DFT results

| compound | system | method | remark | result |
|---|---|---|---|---|
| amorphous InGaZnO4 generated with a cooling rate of 270 K/ps | Ga atom (with a share of the trapped electrons; neighbours O at 1.87, 1.91 and 1.91 Å; nearest metal In at 2.88 Å; 1.59 Å from the defect) at an O vacancy (charge 0; the missing O was bonded to 2 In, 1 Ga and 1 Zn; nearest metals Ga at 1.6 Å, In at 1.9 Å, Zn at 2.0 Å, In at 2.3 Å and In at 3.6 Å) | DFT-r2SCAN | such values missed their lab check; a learned potential made the glass | ⁷¹Ga quadrupolar coupling constant C_Q 13.9 MHz; electric field gradient asymmetry parameter 0.59 |
| a 4-atom Sb cluster on bare β-Mo2N(001) | lowest heaped or upright form | DFT-PBEsol | - | shortest Sb-Sb internuclear distance in the cluster 2.63 Å; d_min(Mo_surf) 2.78 Å; net Bader charge of the cluster -0.63 e; sum of the Hirshfeld spin moments of the cluster atoms 0.0 μB; E_adh, frozen free-cluster reference (positive = bound) 7.83 eV |